Simulation summary

Q: What does HSE06+D3(BJ) give for a Sc atom occupying a Mo lattice site (ScMo) (site 2 of 2) in TaMo3Se8 (tantalum molybdenum selenide) (Imm2) (site fraction 1/6)?
A: The density of states N(E) averaged over approximately E_F ± 0.4 eV is 0.408 states/eV per atom.